formula & system & functional & remark & acceptor transition level relative to the valence band maximum [eV] & ionization energy of the deepest defect level, measured from the nearer band edge [eV] \\
\hline
stannite Cu2CdSiTe4 & Va_Cu defect & a hydrogen-like model (on r²SCAN's band mass) & a hydrogen-like estimate & 0.05 & 0.05 \\